Simulation summary

Q: What does HSE06 hybrid DFT give for TlTaBr6 in I-4?
A: The calculated band gap is 2.85 eV.